Calculated properties

Within DFT-r2SCAN, a neutral Sr vacancy (site 1 of 2) in SrAs in P-6m2 (32-atom cell) is found to have a mean outward relaxation of the nearest neighbours around the defect of -0.033 Å and a maximum atomic displacement in the host lattice of 0.095 Å. The neutral V_Cd defect (site 2 of 3) in Cd₃Ga₂GeO₈ in #8 (periodic cell with 28 atoms) was studied in DFT-r2SCAN, where its mean outward relaxation of the nearest neighbours around the defect equals -0.219 Å and its maximum atomic displacement in the host lattice equals 1.898 Å. The neutral V_Zr defect (next to 2 S and 4 Se) in ZrSSe in #10 (periodic cell with 24 atoms) was studied in r2SCAN+D3(BJ), where its mean outward relaxation of the nearest neighbours around the defect equals -0.339 Å and its maximum atomic displacement in the host lattice equals 0.754 Å. Within DFT-r2SCAN, the neutral V_Zn defect (site 1 of 4) in Mg₃HgZn₄Te₈ in #156 (periodic cell with 48 atoms) is found to have a mean outward relaxation of the nearest neighbours around the defect of -0.014 Å and a maximum atomic displacement in the host lattice of 0.147 Å.